Computed values

Crystal  Case  Method  Remark  ΔE_elec of reaction [eV]  Reaction free energy ΔG(T = 200 °C, p_i = 1 bar for each gas) [eV]  Reaction free energy ΔG(T = 300 °C, p_i = 1 bar for each gas) [eV]  Reaction free energy ΔG(T = 400 °C, p_i = 1 bar for each gas) [eV]
the reaction Mo(N(CH3)2)4(g) → Mo(s) + 2 HN(CH3)2(g) + 2 CH3NCH2(g)  -  rev-vdW-DF2  this method missed its lab check, putting depositions too far uphill  0.79  -1.60  -2.07  -2.53
reaction Rh(hfac)(CO)2(g) + 7/2 N2O(g) → Rh(s) + 5/2 CF2O(g) + 1/2 CO2(g) + 4 CO(g) + 7/2 N2(g) + HF(g)  hfac: hexafluoroacetylacetonate  RPBE//rev-vdW-DF2  this method missed its lab check, putting depositions too far uphill  -5.82  -11.62  -12.71  -13.81
reaction Ru(C6H6)(chd)(g) → Ru(s) + chd(g) + C6H6(g)  chd: 1,3-cyclohexadiene  rev-vdW-DF2  this method missed its lab check, putting depositions too far uphill  -0.85  -1.65  -1.80  -1.96